Simulation summary

## bare Mo(110) as against amorphous TiO2 with 4.1 × 10¹⁴ OH/cm², initial uptake of MoO2Cl2 after the inhibitor 3-hexyne (100 Pa; a layer with a one-molecule gap in each cell wherever it stays), precursor partial pressure 10 Pa
transition-state theory on rev-vdW-DF2//r2SCAN+rVV10 (no better than guessing on published processes) results
remark: this method missed its lab check on sticking probabilities; first steps on ideal surfaces, not a film's selectivity; one patch of a glass that a learned potential made; this approach missed its lab check on selectivity; uptake on Mo(110) may be too high; uptake on TiO2 is rough
base-10 logarithm of the uptake rate on Mo(110) relative to TiO2 at 250 °C: 0.0
base-10 logarithm of the uptake rate on Mo(110) relative to TiO2 at 400 °C: 0.4
base-10 logarithm of the uptake rate on Mo(110) relative to TiO2 at 550 °C: 1.1